orthorhombic disilicon dinitride oxide (Si₂N₂O) [No. 36], Mn replacing Si (MnSi), in its lowest form at each charge
functional: DD-r2SCAN
remark: the supercell may bias an open shell's anisotropy; not checked against measurements
slope of the defect formation energy versus biaxial strain in the (001) plane (tensile positive) for charge state 0: -85 meV/%
strain derivative of the defect formation energy under uniaxial tension along [100], charge state 0: -66 meV/%

clean C54 TiSi₂(001) surface, C atom (bonded to H and 2 C, and to Ti of the surface; one of 3 alike) of intact adsorbed Pt(MeCp)Me3, coverage 0.64 per nm²
functional: PBEsol ΔSCF on r2SCAN+rVV10 geometries
remark: not checked against measurements; the thin slab distorts; the surface is metastable, as it has a lower form; partly dissociated, with a bond stretched by over 18%; at best metastable, as a reacted form is lower
core-level C 1s binding-energy shift (relative to C bonded to H, 2 C and Pt in gaseous Pt(MeCp)Me3, 1.41, 1.43 and 2.33 Å from its heavy neighbours, after adding the adsorbate-free surface's work function): -1.98 eV

wurtzite Al₀.₆₇Sc₀.₃₃N:Zn (18.8% of cation sites) with compensating N vacancies (6.25% of N sites), stress-free, one quasi-random Al23Sc16Zn9N45 cell
functional: GGA-PBEsol
remark: the same calculation in r2SCAN+rVV10 missed its lab check
thickness-mode electromechanical coupling coefficient kt²: 23.3 %

substrate-free HfO₂ film 8 cation layers thick, cut parallel to the (110) plane of the monoclinic P21/c crystal, with 1 × (O replaced by NH) on each face per 38 Å² cell
functional: r2SCAN+rVV10
remark: not checked against measurements
cation layer 1–2 spacing change vs. bulk (layer 1 at surface, avg. of both sides): -15.0 %
cation layer 2–3 spacing change vs. bulk (layer 1 at surface, avg. of both sides): 6.5 %
cation layer 3–4 spacing change vs. bulk (layer 1 at surface, avg. of both sides): -4.6 %
cation layer 4–5 spacing change vs. bulk (layer 1 at surface, avg. of both sides): 2.6 %